{"compound": "Ag2ZnGeSe4", "space_group": "I-4", "system": "Sn substituting for Ge, 1 in 5", "method": "WC", "computed energy of the lowest unoccupied state relative to the highest occupied state [eV]": 0.092}
{"compound": "InTi3N", "space_group": "R-3m", "system": "selenium replacing nitrogen (SeN), substituted fraction x = 1/7", "method": "DFT-r2SCAN", "remark": "doubtful: the moment doesn't fit the electron count, so bands are partly filled on this k-mesh", "computed energy of the lowest unoccupied state relative to the highest occupied state [eV]": 0.000}
{"compound": "Ga3InAsSb3", "space_group": "Pmm2", "system": "neutral vacant arsenic site (VAs), 32 atoms per supercell", "method": "DFT-HSE06", "computed energy of the lowest unoccupied state relative to the highest occupied state [eV]": 0.000}
{"compound": "barium cadmium pyrophosphate (BaCdP2O7)", "space_group": "P-1", "system": "neutral phosphorus antisite on the cadmium site (PCd), 44 atoms per supercell", "method": "r²SCAN+D3(BJ)", "computed energy of the lowest unoccupied state relative to the highest occupied state [eV]": 2.091}
{"compound": "ZnCd2MgO4", "space_group": "Cm", "system": "neutral vacant cadmium site (VCd) (site 4 of 4), 32 atoms per supercell", "method": "DFT-HSE06", "computed energy of the lowest unoccupied state relative to the highest occupied state [eV]": 0.681, "M_tot per cell [μ_B]": 2, "maximum atom-resolved spin moment [μ_B]": 0.565}
{"compound": "VMo2WTe8", "space_group": "P3m1", "system": "neutral vacant tellurium site (Va(Te)) (site 4 of 8), 36 atoms per supercell", "method": "r²SCAN+rVV10", "computed energy of the lowest unoccupied state relative to the highest occupied state [eV]": 0.015}
{"compound": "Ga6N2P3As", "space_group": "P3m1", "system": "neutral vacant nitrogen site (VN) (site 1 of 2), 36 atoms per supercell", "method": "DFT-PBEsol", "computed energy of the lowest unoccupied state relative to the highest occupied state [eV]": 0.000}
{"compound": "V3Zn2N", "space_group": "P4132", "system": "neutral Zn-on-V antisite, 24-atom cell", "method": "PBEsol+U", "computed energy of the lowest unoccupied state relative to the highest occupied state [eV]": 0.000}
{"compound": "Fe2HfSr3O9", "space_group": "P-3m1", "method": "DFT-HSE06", "computed energy of the lowest unoccupied state relative to the highest occupied state [eV]": 0.000, "maximum atom-resolved spin moment [μ_B]": 3.629}
{"compound": "cooperite (platinum(II) sulfide)", "system": "tin replacing platinum (SnPt), substituted fraction x = 1/16", "method": "DFT (LDA)", "computed energy of the lowest unoccupied state relative to the highest occupied state [eV]": 0.000}
{"compound": "Ga2In2BAs5", "space_group": "Cm", "system": "tellurium replacing arsenic (TeAs) (site 2 of 5), substituted fraction x = 1/15", "method": "vdW-DF3-opt1", "computed energy of the lowest unoccupied state relative to the highest occupied state [eV]": 0.000}
{"compound": "Al3In3N4P2", "space_group": "P1", "method": "DFT-HSE06", "computed energy of the lowest unoccupied state relative to the highest occupied state [eV]": 0.031}
{"compound": "Cd2AlBiO6", "space_group": "R3", "system": "neutral Cd vacancy (site 1 of 2), 40-atom cell", "method": "r²SCAN0", "remark": "doubtful: the k-mesh, or the interpolation on it, may be too coarse", "computed energy of the lowest unoccupied state relative to the highest occupied state [eV]": 0.783}
{"compound": "ordered Sb2Se0.5Te2.5", "space_group": "R3m", "system": "sulfur replacing selenium (SSe), substituted fraction x = 1/4", "method": "rev-vdW-DF2", "computed energy of the lowest unoccupied state relative to the highest occupied state [eV]": 0.150}
{"compound": "Sn2Sb2Se5", "space_group": "P-3m1", "system": "neutral selenium antisite on the antimony site (SeSb), 36 atoms per supercell", "method": "DFT (LDA)", "computed energy of the lowest unoccupied state relative to the highest occupied state [eV]": 0.000}
{"compound": "wolframite-type scandium tantalate", "system": "hydrogen replacing oxygen (HO) (next to 2 Sc and 1 Ta), substituted fraction x = 1/16", "method": "CAM-B3LYP", "computed energy of the lowest unoccupied state relative to the highest occupied state [eV]": 4.820, "M_tot per cell [μ_B]": 1}